DFT results

- Ba$_2$O$_6$SnZr [P4/mmm]: rigid-ion Morse (force field) Hill-averaged shear modulus G$_H$ 99.07 GPa, isotropic Young's modulus in the Voigt–Reuss–Hill (VRH) scheme 248.2 GPa, Poisson's ratio (Voigt–Reuss–Hill average) 0.252, longitudinal sound velocity v$_l$ (polycrystalline) 6.691 km s⁻¹, aggregate shear-wave velocity V$_S$ 3.851 km s⁻¹, Debye temperature from elastic constants 523.0 K
- GaS (gallium(II) sulfide), 2D sheet, +1.5% in-plane uniaxial strain perpendicular to the shortest lattice vector, other dimensions fixed: WC calculated band gap 2.36 eV
- GaIn$_3$O$_6$ [R3], +2.4% equibiaxial strain in (0001), other strain components zero: r2SCAN+D3(BJ) calculated band gap 1.70 eV
- AlBiO4 [P-421m], on the lattice of AlNbO4: GGA-PBEsol (remark: doubtful) calculated band gap 1.07 eV
- Hf$_2$O$_8$TiZr [Cm], 8 GPa: rSCAN calculated band gap 3.43 eV
- Al$_4$CoNi [R-3m]: PET-OMat-S (machine-learned potential) (remark: without LO-TO splitting) highest phonon wavenumber at q = 0 (without LO–TO splitting) 310 cm⁻¹
- AgCrS$_4$Zr [P2/m]: HSEsol maximum spin magnetic moment on a single atom 3.097 μ_B
- CoMgO$_2$ [Pmmm], biaxially strained by +2% in the (100) plane: AM05 net magnetization 0.00 μ_B/atom